Computed values

- Y3Co7Ga2 (R-3m): r2SCAN meta-GGA unscreened plasma frequency 1.83 eV, rms Fermi velocity ⟨v_F²⟩^(1/2) 1.79 ×10⁵ m/s, ρ0λ product 28.5 ×10⁻¹⁶ Ω m², minimum plasma frequency 1.79 eV, highest plasma frequency ωp in any direction 1.92 eV, figure of merit ρλ along the optimal transport axis 27.5 ×10⁻¹⁶ Ω m²
- NaCuIn2Te4 (I-4, #82): r²SCAN+rVV10 calculated band-gap energy 0.8 eV
- Sr4Nb3MoO12 (Im-3m, #229): r²SCAN+U reflectance at a wavelength of 450 nm 28 %, reflectance at a wavelength of 550 nm 26 %, reflectance at a wavelength of 633 nm 13 %, reflectance at a wavelength of 650 nm 11 %
- C5H4O3N2 (Cmc21, #36): r²SCAN+SOC r2SCAN band gap with spin-orbit coupling 3.19 eV
- NaNi4(PO4)3 (Pnnm): HSE06 hybrid DFT calculated lowest direct bandgap 4.79 eV
- CaMgZn (P-62m, #189): r2SCAN meta-GGA density of states at the Fermi level 0.70 per eV per atom
- CaTiF5 (C2/c, #15): r²SCAN+U saturation magnetic polarisation Js 0.11 T
- KBS4O12Cl4 (Cc): r²SCAN shifted to the HSE06 gap principal refractive index at 589 nm (axis inclined 6° to c) 1.55, b-axis refractive index at 589 nm 1.56, refractive index (589 nm, nearly ⊥ bc plane) 1.60
- CaRuPF (P4/nmm, #129): r2SCAN meta-GGA mean Bader basin volume V_Bader of Ca 12.4 Å³, mean Bader basin volume V_Bader of Ru 17.1 Å³, mean Bader basin volume V_Bader of P 20.4 Å³, mean Bader basin volume V_Bader of F 13.4 Å³
- Na3Fe(NH3)(CN)5·7H2O (P-1, #2): r²SCAN+rVV10 calculated band-gap energy 3.9 eV
- TlSe2Cl6 (C2/c, #15): r²SCAN+rVV10 average net Bader charge per Tl atom 0.79 e, average net Bader charge per Se atom 0.84 e, average net Bader charge per Cl atom -0.41 e
- Th3As4 (I-43d, #220): r²SCAN+rVV10 stiffness coefficient c11 187 GPa, stiffness coefficient c12 63.5 GPa, stiffness coefficient c44 54.8 GPa